{"formula": "lutetium-doped HfO2 in the polar Pca2_1 phase, Lu on 6.25% of cation sites with compensating V_O on 1.56% of O sites", "case": "coherently strained (111) film, -2% biaxial, disorder represented by one Hf30Lu2O63 quasirandom cell, single ferroelectric domain, 1-axis long, 3-axis parallel to the fluorite-referenced polarization", "xc": "GGA-PBEsol", "remark": "not checked against measurements", "piezoelectric stress constant e33 [C/m²]": -1.48, "piezoelectric stress constant e31 [C/m²]": -0.92, "piezoelectric stress constant e32 [C/m²]": -1.36, "piezoelectric stress constant e15 [C/m²]": -0.09, "piezoelectric stress constant e24 [C/m²]": 0.72}
{"formula": "gaseous WOS", "case": "name: oxosulfidotungsten", "xc": "G0W0@ωB97X-D3(BJ)//ωB97X-D3(BJ)", "remark": "not checked against measurements; a ground state's spin is unsure; spin-contaminated", "binding energy of occupied level 1 counted down from the HOMO, degenerate levels counted once [eV]": 8.6, "binding energy of occupied level 2 counted down from the HOMO, degenerate levels counted once [eV]": 10.1, "binding energy of occupied level 3 counted down from the HOMO, degenerate levels counted once [eV]": 10.9, "binding energy of occupied level 4 counted down from the HOMO, degenerate levels counted once [eV]": 11.7, "binding energy of occupied level 5 counted down from the HOMO, degenerate levels counted once [eV]": 13.2, "binding energy of occupied level 6 counted down from the HOMO, degenerate levels counted once [eV]": 13.7}
{"formula": "LaF3(0001)", "case": "ligand transfer F* + MoO2Cl2 → Cl* + MoO2FCl, which hands Cl to a top La atom (originally bonded to 9 F), 1.33 nm² slab cell", "xc": "HSE06-D3(BJ)//r2SCAN+rVV10", "remark": "not checked against measurements", "energy of the lowest-energy bound state located relative to the separated reactants [eV]": -1.58}
{"formula": "HF-induced Si–O bond scission in Si(CH3)(OH)2–OSiH3 (low-k OSG cluster model) in water", "case": "plus 2 explicit H2O, etchant conc. 1 M, proceeding associatively", "xc": "LC-ωPBE-D3(BJ)/SMD//B3LYP-D4", "remark": "this method missed its lab check; in ωB97M-V/SMD it lies below a neighboring minimum, so is no barrier from that side", "ΔG(separated reactants → Si-O cleavage TS3) at 25 °C [kJ mol⁻¹]": 52.6}
{"formula": "titanium monosilicide", "sg": "Pnma", "case": "Pd-for-Ti substitution", "xc": "optB86b-vdW on r2SCAN geometries", "remark": "not checked against measurements", "heat of solution of palladium (references: bulk Pd and bulk Ti) [eV]": 1.85}
{"formula": "zinc-blende gallium phosphide", "case": "Pt-for-Ga substitution, total magnetic moment 1 μB for q = 0 and 0 μB for q = -1", "xc": "DD-r2SCAN", "remark": "the spin is unsure", "mass-weighted displacement ΔQ between charge states 0 and -1 [amu^½ Å]": 3.03, "largest atom displacement on changing charge state, 0/-1 [Å]": 0.15}
{"formula": "wurtzite AlN", "sg": "P63mc", "case": "Ca on Al's site next to O on N's site, charge +1, spin 1/2, about C1 symmetry, nucleus: Al with 4 N at 1.85 to 1.90 Å, 1.9 Å from the atom with the most spin", "xc": "HSE", "remark": "the isotropic part lacks core polarization", "isotropic ²⁷Al HFCC [MHz]": -27.9, "b(²⁷Al) = (A∥ − A_iso)/2 [MHz]": 0.87}
{"formula": "2×1-reconstructed Si(100) slab with both atoms of every dimer singly H-terminated", "case": "surface Si atom (bonded to H and 2 Si, and to N of the adsorbate; 0.1 Å above the adsorbate-free surface's top heavy atom) beside intact adsorbed NH2, at a coverage of 0.85/nm²", "xc": "r2SCAN ΔSCF on r2SCAN+rVV10 geometries", "remark": "its lab check passed, but had no case like this; at best metastable, as a reacted form is lower; a bond of the surface opens", "Si 2p3/2 core ionization energy (relative to the vacuum level of the surface with no adsorbate, calibrated using one experimental peak) [eV]": 104.57, "Si 2p3/2 relative binding energy (substrate line set to zero) [eV]": 0.73, "initial-state contribution to the Si 2p3/2 core-level shift relative to the substrate peak [eV]": 0.16, "final-state relaxation term in BE(Si 2p3/2) − BE(substrate Si 2p3/2) [eV]": 0.57}
{"formula": "magnesium aluminate spinel", "case": "Si-for-Al substitution, at the chemical-potential limit giving the lowest formation energy, Δμ(Si) = 0 eV, Δμ(Al) = -1.44 eV (elemental references)", "xc": "r2SCAN with HSE06 band edges", "remark": "not checked against measurements", "formation energy in the +1 charge state with the Fermi level at the valence band maximum [eV]": -3.77, "formation energy in the -1 charge state with the Fermi level at the valence band maximum [eV]": 10.20, "formation energy with the Fermi level at midgap [eV]": -0.18}
{"formula": "Mo(110)-(2×1) with 0.5 ML of O in threefold hollow sites", "case": "C atom (in C3H8N; bonded to 3 H and C) of reacted Hf(NEtMe)4 (split into C9H24HfN3 (on Mo and O) and C3H8N (on Mo)), at a coverage of 0.55/nm²", "xc": "r2SCAN+rVV10", "remark": "other products may be lower", "interatomic distance between bonded C and H atoms [Å]": 1.09, "bond length d(C-C) [Å]": 1.52, "vertical position with respect to the top non-H surface atom prior to adsorption [Å]": 2.8}
{"formula": "Cu(hfac)(cod) adsorbed on Al-terminated θ-CuAl2(001) precovered with 15.9 Al per nm²", "case": "1.83 nm² cell, cod: 1,5-cyclooctadiene, hfac: hexafluoroacetylacetonate", "xc": "rev-vdW-DF2", "remark": "this method missed its lab check on clean surfaces; the surface itself rearranges; a bond is so stretched that an adsorbate may be little more than its pieces; an adsorbed state may be short-lived; it may split as it lands; the clean surface was searched harder than the layer", "ΔE_ads relative to the clean surface (positive = weaker adsorption) [eV]": 0.20}
{"formula": "interstitial H near the interface of SiO2 on relaxed Si0.5Ge0.5(001)", "case": "8.6-Å depth in Si0.5Ge0.5 relative to interface 1, 2 Si first neighbours at q = +1 versus 1 at q = -1", "xc": "r²SCAN", "remark": "one site in one model; the same calculation in HSE06 missed its lab check", "thermodynamic charge transition level ε(+1/-1) referenced to the Si0.5Ge0.5 valence band maximum [eV]": 0.18}
{"formula": "OH⁻ attack on a Si(OH)3-OSi(OSiH3)3 cluster representing SiO2 with Si–O bond rupture in aqueous medium", "case": "plus 3 explicit H2O, etchant conc. 1 M, proceeding associatively", "xc": "LC-ωPBE-D3(BJ)/SMD//B3LYP-D4", "remark": "this method missed its lab check; the change with temperature is unreliable", "log10 of the Eyring rate constant per bond (s⁻¹) at 80 °C and 1 M etchant": 4.5}
{"formula": "Ge vacancy near the Al2O3/Ge(001) interface", "case": "on the Ge side, 7.6 Å from interface 1 (Al2O3 on the top (001) face of Ge), site with 4 Ge nearest neighbors", "xc": "TASK", "remark": "one site in one model; not converged with the cell's size; the same calculation in HSE06 missed its lab check", "(0/-1) charge transition level above the Ge VBM [eV]": 0.03, "(-1/-2) charge transition level above the Ge VBM [eV]": 0.23}
{"formula": "a 6-atom Ti cluster on bare CoSi2(111), ending in a Si-Co-Si trilayer", "case": "lowest heaped or upright form", "xc": "r2SCAN+rVV10", "remark": "the heaped form may be barely stable, or a saddle", "closest Ti···Ti contact within the cluster [Å]": 2.65, "d_min to surface Co [Å]": 2.37, "cluster net charge from Bader analysis [e]": 4.49, "Σm_Hirshfeld over the cluster atoms (spin only) [μ_B]": 6.6, "energy to detach the cluster from the support with its shape held frozen (positive if bound) [eV]": 19.53}
{"formula": "the reactant complex of the gas-phase ligand exchange Hf(CH3)I3 + Al(CH3)3 → Hf(CH3)2I2 + Al(CH3)2I", "case": "singlet", "xc": "ωB97X-D3(BJ)", "Hf–I distance (bond broken in the reaction) [Å]": 2.69, "Mayer bond order of the Hf–I bond broken in the reaction": 1.26, "Al–C distance (bond broken in the reaction) [Å]": 2.04, "Mayer bond order of the Al–C bond broken in the reaction": 0.71, "d(Hf–C) for the bond formed by the reaction [Å]": 2.53, "hafnium-carbon bond order from Mayer analysis for the bond that the reaction forms": 0.48}
{"formula": "wurtzite GaN with Ca on 16.7% of the cation sites and Zr on 16.7% of the cation sites", "case": "(0001) film at 0% biaxial strain, one quasi-random Ga32Ca8Zr8N48 cell", "xc": "DFT-LDA", "remark": "not checked against measurements", "√(C33^D/ρ) [km/s]": 6.56}
{"formula": "protonolysis reaction Hf(NH2)3F(g) + NH3(g) → Hf(NH2)4(g) + HF(g)", "xc": "collision-limit rate theory on PW6B95-D3(BJ)//ωB97X-D3(BJ)", "remark": "the same calculation in ωB97M-V missed its lab check on rates; no saddle was found, and the real rate may be far lower", "common logarithm of an upper bound on the second-order rate coefficient in cm³ molecule⁻¹ s⁻¹ at 100 °C in the infinite-pressure limit": -26.7, "common logarithm of an upper bound on the second-order rate coefficient in cm³ molecule⁻¹ s⁻¹ at 200 °C in the infinite-pressure limit": -23.0, "common logarithm of an upper bound on the second-order rate coefficient in cm³ molecule⁻¹ s⁻¹ at 300 °C in the infinite-pressure limit": -20.5, "common logarithm of an upper bound on the second-order rate coefficient in cm³ molecule⁻¹ s⁻¹ at 400 °C in the infinite-pressure limit": -18.7}
{"formula": "hydrolytic cleavage of the vanadium–oxygen bond of the V2O5 model compound VO(OH)2-OVO(OH)2 by H2O in an aqueous medium", "case": "extra explicit H2O: 3, medium: pure water, reaction: hydrolysis", "xc": "PBE0-D3(BJ)/SMD//B3LYP-D4", "remark": "this method missed its lab check; the change with temperature is unreliable; the metal has fewer neighbors than in many solids, so may react far more easily than its film; the metal may hold too few waters; ωB97M-V's barriers on metals are below measured ones; forms with a further bridge, which can be much lower, were left out", "per-bond log10 TST rate (rate in s⁻¹) in water alone at T = 80 °C": 2.9, "per-bond log10 TST rate (rate in s⁻¹) in water alone at T = 160 °C": 2.9}
{"formula": "reaction Co(tmeda)Cl2* → Co(tmeda)Cl* + Cl* on Co(0001)", "case": "tmeda: tetramethylethylenediamine", "xc": "harmonic transition-state theory on RPBE//rev-vdW-DF2", "remark": "the path may not begin at the reactant's pose; it probably has a faster way to split; no saddle was found on the path; further bonds break past the saddle", "log10 of the reaction probability per incident gas molecule at 300 °C": -1.4}
{"formula": "wurtzite gallium nitride", "case": "Ag-for-Ga substitution, charge +1, spin 3/2, about C3v symmetry, nucleus: Ga with 4 N at 1.94 to 1.95 Å, 5.52 Å from the atom with the most spin, mean of 3 alike", "xc": "HSE", "⁶⁹Ga quadrupole coupling constant [MHz]": 2.06, "quadrupolar asymmetry parameter ηQ": 0.73, "atomic spin population (Voronoi partitioning) [electrons]": -0.001, "net p-electron spin within the atom's projector augmented-wave sphere [electrons]": -0.001}
{"formula": "a-HfO2 slab with a surface OH concentration of 6.7 per nm²", "case": "reaction O-TiCl3* + H2O → O-TiCl2(OH)* + HCl (co-reactant's ligand exchange; following O-H* + TiCl4 → O-TiCl3* + HCl; the grafted Ti is bonded to one O and one OH of the surface), A_cell = 1.19 nm²", "xc": "transition-state theory on r2SCAN+rVV10", "remark": "this method missed its lab check on barriers; one patch of a glass that a learned potential made; the products lie above the transition state", "lg(r/s⁻¹) per vacant site for reaction from the gas phase at 100 °C and 1 Torr": 4.2, "lg(r/s⁻¹) per vacant site for reaction from the gas phase at 200 °C and 1 Torr": 3.8, "lg(r/s⁻¹) per vacant site for reaction from the gas phase at 300 °C and 1 Torr": 3.5, "lg(r/s⁻¹) per vacant site for reaction from the gas phase at 400 °C and 1 Torr": 3.3, "base-10 logarithm of the forward reaction rate constant (s⁻¹) from the adsorbed complex at 100 °C": 6.0, "base-10 logarithm of the forward reaction rate constant (s⁻¹) from the adsorbed complex at 200 °C": 7.3}
{"formula": "regular O atom (as a self-trapping site) near the interface of amorphous Al2O3 on amorphous InGa3Zn2O8", "case": "1.9 Å from interface 2 in a-Al2O3, coordinated by 2 Al", "xc": "r²SCAN", "remark": "one site in one model; shallow levels aren't counted", "stable charge state across the a-InGa3Zn2O8 band gap [e]": 0.00}
{"formula": "GaAs(110), clean surface", "case": "band of the symmetric C-H stretch of CH3 bonded to N (2 modes per cell) at the reacting site after the step SiMe3(NMe2) → SiMe3* + NMe2*, 1.4 nm² per periodic cell", "xc": "r2SCAN+rVV10", "remark": "the product may have lower forms", "intensity-weighted band centre (harmonic) [1/cm]": 2917, "anharmonic vibrational frequency in the Morse approximation [1/cm]": 2786, "harmonic frequency ω of the deuterated analog (D for H) [1/cm]": 2096}